Simulation summary

formula & system & method & remark & result \\
\hline
SiO$_2$/Si$_{0.75}$Ge$_{0.25}$(110) interface with the Si$_{0.75}$Ge$_{0.25}$ strained to Si & Si dangling bond (backed by three Si, a centre of the Pb family) near the interface, 0.7 Å into the Si0.75Ge0.25 from interface 2, total charge 0, reaction: Si-H + HF → Si-F + H2 & r2SCAN & one path at one site in one model; an end point may not be fully relaxed; the products have a lower arrangement; not checked against measurements & final-state energy E$_{FS}$ measured from the neutral passivated site and gas-phase HF at infinite separation 0.58 eV \\
a Ge dangling bond (backed by three Ge) near the interface of HfO2 on Ge(001) & 0.7 Å into the Ge from interface 2, the lower (001) face of Ge against HfO2, total charge 0, reaction: Ge-H + HF → Ge-F + H2 & RPBE & one path at one site in one model; an end point may not be fully relaxed; not checked against measurements & final-state energy E$_{FS}$ measured from the neutral passivated site and gas-phase HF at infinite separation -0.01 eV; reaction energy ΔE$_r$ with non-interacting reactants and non-interacting products -0.35 eV \\